DFT results

Crystal, System, Functional, Ge(central)–Si(leaving) bond length [Å], Ge-O bond length (entering group) [Å], Angle θ between the newly formed bond and the bond to the leaving group (LG) [deg]
the intermediate in the aqueous cleavage of the Ge-Si bond of GeH2(SiH3)-SiH3 (a cluster model of SiGe) by water (helped by NH3), "3 further explicit waters, etchant at 1 mol/L, direct path with no adduct; at this point: with the bond broken and a new group on the center", B3LYP-D4/C-PCM, 4.274, 1.837, 45